First-principles data

We ran r2SCAN+D3(BJ) on a neutral Ti-on-Al antisite (site 2 of 2) in Al4TiGeO10 [Amm2] (48-atom cell, from the pure elements) and found that its energy of formation is 0.77 eV. We ran PET-OMat-S (machine-learned potential) on a neutral Pb vacancy (site 1 of 4) in Pb3SSe2 [P-1] (24-atom cell, from the pure elements) and found that its energy of formation is 2.00 eV. We ran vdW-DF2 on a neutral Al-on-Ga antisite defect (4-fold site) in tetragonal Al₄Ca₂Ga₃Zn [P4̄m2, #115] (30-atom cell, from the pure elements) (remark: doubtful: it includes the strain energy of another functional's geometry) and found that its energy of formation is -0.12 eV. We ran r2SCAN+SOC on a neutral La vacancy (site 4 of 4) in CaLa9Y2 [P4/mmm] (24-atom cell, from the pure elements) (remark: doubtful: it includes the strain energy of another functional's geometry) and found that its energy of formation is 1.45 eV. When a neutral S-on-Sn antisite defect in 2H-tin disulfide (27-atom cell, Sn-rich) is calculated with DFT-LDA (remark: doubtful: it includes the strain energy of another functional's geometry), the energy of formation is 3.09 eV. We ran vdW-DF-cx on the neutral S vacancy (site 1 of 2) in trigonal Mo₃NbS₂Se₆ [P3m1, #156] (36-atom cell, from the pure elements) (remark: doubtful: it includes the strain energy of another functional's geometry) and found that its energy of formation is 4.06 eV. We ran MACE-MPA-0 (machine-learned potential) on neutral O at an interstitial site in monoclinic Ga₂PtRh₃ [P2/m, #10] (24-atom cell, from the pure elements) and found that its energy of formation is 0.93 eV. We ran r²SCAN on neutral Cu at an interstitial site in triclinic Al₂AsGaN₂ [P1, #1] (24-atom cell, from the pure elements) and found that its energy of formation is 2.30 eV. We ran rVV10 on a neutral Te interstitial in Pt5S4Se3Te3 [P3m1] (45-atom cell, from the pure elements) (remark: doubtful: the cell, or its vacuum, may be too small for this result) and found that its energy of formation is 2.39 eV. We ran r²SCAN on the neutral Cs vacancy in cubic cesium manganese chloride (40-atom cell, from the pure elements) (remark: doubtful: it includes the strain energy of another functional's geometry) and found that its energy of formation is 5.21 eV. We ran HSE on a neutral Ba vacancy (9-fold site) in Ba5Al5P [P-6m2] (44-atom cell, from the pure elements) (remark: doubtful: it includes the strain energy of another functional's geometry) and found that its energy of formation is 0.59 eV. When a neutral Xe interstitial in Ga2AlTe3 [C2/m] (36-atom cell, from the pure elements) is calculated with HSE06+D3(BJ) (remark: doubtful: it includes the strain energy of another functional's geometry), the energy of formation is 3.22 eV. We ran PBEsol+D3 on a neutral Se vacancy (site 3 of 4) in CuIn5Se8 [C2] (28-atom cell, from the pure elements) (remark: doubtful: it includes the strain energy of another functional's geometry) and found that its energy of formation is 1.71 eV. When a neutral Hf vacancy (site 1 of 2) in Hf2Zr2MoC5 [R3m] (30-atom cell, from the pure elements) is calculated with r²SCAN (remark: doubtful: the cells may differ in a second way, such as a distortion that only some of them made, so their differences needn't come from the stated change), the energy of formation is 9.54 eV. When a neutral H interstitial in In6AlAs6Sb [R3m] (42-atom cell, from the pure elements) is calculated with TM (remark: doubtful: it includes the strain energy of another functional's geometry), the energy of formation is 0.68 eV. We ran HSE on the neutral Nb vacancy in tetragonal NbO₆Ta₂ [P4₂/mnm, #136] (36-atom cell, from the pure elements) (remark: doubtful: it includes the strain energy of another functional's geometry) and found that its energy of formation is -0.09 eV. We ran SOGGA11 on the neutral In vacancy (site 1 of 7) in trigonal GaIn₇Se₅Te₃ [P3m1, #156] (48-atom cell, from the pure elements) (remark: doubtful: it includes the strain energy of another functional's geometry) and found that its energy of formation is 2.64 eV. When the neutral Si vacancy (next to 3 Ge, 2 Mo, 2 Si and 3 W) in monoclinic Ge₃MoSi₃W₂ [Cm, #8] (27-atom cell, from the pure elements) is calculated with PET-OMAD-S (machine-learned potential), the energy of formation is 2.00 eV. When a neutral Ti-on-vanadium antisite defect in rhombohedral FeTi₂V₃ [R3̄m, #166] (24-atom cell, from the pure elements) is calculated with optB88-vdW (remark: doubtful: it includes the strain energy of another functional's geometry), the energy of formation is 0.40 eV. We ran HSE on a neutral W-on-Be antisite (site 2 of 2) in C14 Be2W [P63/mmc] (36-atom cell, Be-rich) (remark: doubtful: it includes the strain energy of another functional's geometry) and found that its energy of formation is 4.99 eV. We ran GGA-PBEsol on neutral H at an interstitial site in rhombohedral AgPt₃Sc₄ [R3̄m, #166] (32-atom cell, from the pure elements) and found that its energy of formation is -0.15 eV. When a neutral H interstitial in Y2ZrPd9 [P4/mmm] (24-atom cell, from the pure elements) is calculated with r²SCAN, the energy of formation is -0.17 eV. When the neutral Pt vacancy in rhombohedral Cu₆Pt [R3̄m, #166] (28-atom cell, Cu-rich) is calculated with r²SCAN, the energy of formation is 1.08 eV. When a neutral native In interstitial in cubic CoInSb [F4̄3m, #216] (24-atom cell, from the pure elements) is calculated with HSE (remark: doubtful: it includes the strain energy of another functional's geometry), the energy of formation is 2.41 eV.